Formula; Space group; Method; Result
B3O2F5; Cc; r2SCAN; formation energy -2.85 eV/atom
ZnSiSe3; I-42d, tetragonal; r²SCAN+rVV10; theoretical E_gap 2.51 eV